Compound & Symmetry & Theory & Formation energy from the elements [eV/atom] \\
\hline
Ag$_{4}$Cd$_{2}$Al$_{3}$ & R-3m, #166 & DFT-PBEsol & -0.07 \\